DFT results

A neutral Sr vacancy defect in SrCaSSe [R3m] (28-site supercell) was studied in r2SCAN+D4 (remark: doubtful: the moment doesn't fit the electron count, so bands are partly filled on this k-mesh), where its total spin moment m_s of the cell equals 1.792 μB and its maximum atom-resolved spin moment equals 0.312 μB.
Within LDA, a neutral Se-on-Pb antisite (site 3 of 4) in Pb4S3Se [Cmmm] (32-atom supercell, elemental reference states) (remark: doubtful: it includes the strain energy of another functional's geometry) is found to have a formation enthalpy of 2.57 eV.
Within PBEsol, Zr5Ti3N4 [Pmm2] is found to have an electronic DOS in a window of about ±0.4 eV centered on the Fermi energy of 0.553 states/eV per atom.
Within PBEsol, CdZn3Se2Te2 [Cm] is found to have a ΔE_f of -0.50 eV/atom.
Ag5Cu4 (10-10) [P-3m1] (9.6 Å thick layer) was studied in r²SCAN, where its nearest-neighbor distance averaged over all atoms equals 2.608 angstrom, its film thickness (nucleus to nucleus) equals 9.638 angstrom and its minimum distance between any two atoms equals 2.420 angstrom.
An ultrathin sheet of SrS2O6 [R3] (3-layer) was studied in HSE06+D3, where its nearest-neighbor distance averaged over all atoms equals 1.562 angstrom, its out-of-plane distance between the outermost atoms equals 14.37 angstrom and its mean interlayer distance equals 5.762 angstrom.
V substituting for Mn (site 1 of 2) in Mn3FeCo2Ni10 [Fmmm] (1 in 6) was studied in r²SCAN (remark: doubtful), where its lattice parameter along the a axis equals 7.122 angstrom, its unit cell dimension b equals 9.970 angstrom, its cell length c equals 9.982 angstrom, its average bond length at the dopant site (12 nearest neighbors) equals 2.485 angstrom and its relative change in volume per atom equals -0.259 %.
An Ag atom occupying a Sn lattice site in ilmenite-type ZnSnO3 [R-3] (on 1 of 8 sublattice sites) was studied in PBEsol, where its total spin moment m_s of the cell equals 1 μB and its maximum atom-resolved spin moment equals 0.335 μB.